First-principles data

compound  symmetry  system  method  remark  result
amorphous HfO2 on amorphous In3GaZn2O8  -  O atom (bonded to 1 O at 1.47 Å and 2 Hf at 2.16 to 2.20 Å; bonded to the added O; 0.1 Å into the amorphous HfO2 from the interface) at interstitial O (charge 0; 0.4 Å into the amorphous In3GaZn2O8 from the interface) in a stack  r²SCAN ΔSCF on HSE06 geometries  atoms' shifts narrowly missed their lab check; one small model of the interface  O 1s binding energy shift with respect to the same atom without the defect 2.28 eV
CaMgSi2O6 (amorphous)  -  reaction Ca-O + H2 → Ca-H + H-O of one molecule with one Ca-O bond, at one 2.31 Å bond picked for a low transition state, with the attacked Ca bonded to 6 O, and the leaving O to 1 Si and 2 Ca at angles of 108° and 132° to the bond  transition-state theory on r²SCAN+rVV10  not checked against measurements; a learned potential made the glass; other bonds change too; the attacked bond doesn't fully break; no tunnelling or back reaction  common logarithm of the preexponential factor A in s⁻¹ (T = 25 °C, zero-point contribution included) 12.0; common logarithm of the preexponential factor A in s⁻¹ (T = 400 °C, zero-point contribution included) 12.0; common logarithm of the preexponential factor A in s⁻¹ (T = 900 °C, zero-point contribution included) 12.0
Si dangling bond back-bonded to two Si and one O near the HfSiO4/Si(001) interface  -  0.6 Å into the Si from interface 2, the lower (001) face of Si against HfSiO4, total charge -1, reaction: Si-H + H in a bond of the channel → bare Si + H2  r²SCAN + harmonic transition-state theory  one path at one site in one model; the bonds that change differ from those named; only H's modes are counted, with one too many at the saddle; no tunnelling; the same calculation in HSE06 missed its lab check  hydrogen/deuterium rate ratio of the forward reaction at 125 °C 1.9; hydrogen/deuterium rate ratio of the forward reaction at 400 °C 1.4; kH/kD for the reverse reaction at 125 °C 2.0; kH/kD for the reverse reaction at 400 °C 1.6
clean (010)-oriented β-Ga2O3 slab  -  reaction Ga* + 3 HCl(g) + PEt3(g) → Ga vacancy holding 3 H + GaCl3(PEt3)(g) at a top Ga atom (originally bonded to 3 O), 1.37 nm² cell  HSE06-D3(BJ)//r²SCAN+rVV10  not checked against measurements; the surface is metastable, as it has a lower form  net reaction energy per atom removed -5.81 eV
SiO2/Si0.75Ge0.25(001) system with the in-plane lattice parameter fixed to that of Si  -  Si atom (bonded to 3 O at 1.63 to 1.65 Å and 1 Si at 2.38 Å; 2.2 Å from the defect's centre; 0.1 Å into the amorphous SiO2 from the interface) at a Si vacancy (charge 0; 2.0 Å into the Si0.75Ge0.25 from the interface) in a stack  HSE06  one small model of the interface; the alloy is an ordered stand-in; atoms move off their sites  silicon partial atomic charge (IAO scheme, ground state) 1.47 e
NH2NH(ads) → NH2(ads) + NH(ads) on Rh(100)  -  -  rev-vdW-DF2  not checked against measurements  surface reaction energy ΔE, each adsorbate in its own cell -1.63 eV
antiferrodistortive SrTiO3  -  Ag on the Ti site (Ag_Ti), charge -1, spin 1, about C1 symmetry, nucleus: Ti with 6 O at 1.84 to 2.06 Å, 3.9 Å from the atom with the most spin, mean of 3 alike  HSE06  hardly checked against measurements for such a metal; some of the distortion may be the host's own  ⁴⁷Ti Fermi contact term a_iso -5.62 MHz; A_dip(⁴⁷Ti) (A∥ = A_iso + 2A_dip) -0.96 MHz
Mo replacing W at the (211) twin in C11b-structured WSi2  -  substituting on the most open W site, one solute atom per 0.85 nm²  r2SCAN  not checked against measurements  E_seg relative to a substitutional site in bulk WSi2 (negative if bound) 0.00 eV
a 2-atom Zn cluster on β-Si3N4(10-10) with 4.5 NH2 and 4.5 NH per nm²  -  lowest form found, unreacted with the surface  HSE06+D3(BJ)//r²SCAN+rVV10  the same calculation in r2SCAN+rVV10 missed its lab check  energy gain per atom on clustering of isolated adatoms (positive if clustering is favourable) 0.06 eV; energy required to detach a single atom from the cluster onto the bare surface as an isolated adatom 0.11 eV; binding energy per atom relative to free atoms (positive = bound) 0.46 eV
α-cristobalite SiO2(101) with a single-silanol density of 4.9 nm⁻²  -  band of the bend of OH bonded to Hf and Si (one mode per cell) at the reacting site before the step O-Hf(NEtMe)(OH)2* + H2O → O-Hf(OH)3* + HNEtMe (earlier: Hf(NEtMe)4 binds at O-H and loses NEtMe as HNEtMe, then H2O replaces the grafted group's NEtMe with OH, releasing HNEtMe (twice)), 1.6 nm² cell  rev-vdW-DF2  not checked against measurements  out-of-plane IR intensity per cell 25 km/mol
H3PO4-mediated Si–O bond scission in the SiO2 model cluster Si(OSiH3)(OH)2-OSiH3 in water  -  4 further explicit waters, etchant at 1 mol/L, associative path  r²SCAN-D4/SMD//B3LYP-D4  this method missed its lab check; the change with temperature is unreliable  log10(k_Eyring/s⁻¹) per bond at 80 °C with 1 mol/L etchant 1.2; log10(k_Eyring/s⁻¹) per bond at 160 °C with 1 mol/L etchant 1.3
stibnite Sb2S3  Pnma  interstitial Ti  HSE06  a lower state may be missing; less sure for a partly filled d or f shell; a charge may not be stable; the guest may have taken a host atom's site; this method missed its lab check  ε(0/2-) − Ev 1.59 eV; Ec − ε(0/2-) 0.25 eV